formula  case  theory  result
lone Se atom on free-standing 2D h-BN with a 6-atom ring vacancy, the pore rim of 6 atoms each carrying one H  where the atom lands  HSE06-D3(BJ) on r²SCAN+rVV10 geometries  theoretical Γ-point band gap (72-atom sheet supercell) 3.81 eV
one S atom on free-standing monolayer h-BN with a single B vacancy whose 3 rim atoms are replaced by O  where it lands  HSE06-D3(BJ) on r²SCAN+rVV10 geometries  theoretical Γ-point band gap (71-atom sheet supercell) 4.51 eV
unsupported single-layer h-BN containing one N monovacancy (V_N) with a single H atom on it  as landed from above on the face-asymmetric relaxed defect (upper side defined)  HSE06-D3(BJ) on r²SCAN+rVV10 geometries  theoretical Γ-point band gap (71-atom sheet supercell) 4.95 eV
single N$_2$ on free-standing 1L h-BN (one molecule) with a 13-atom vacancy of the three hexagons about one B, each of the 9 rim atoms bonded to one H  at the equilibrium physisorption geometry  HSE06-D3(BJ) on r²SCAN+rVV10 geometries  theoretical Γ-point band gap (92-atom sheet supercell) 4.66 eV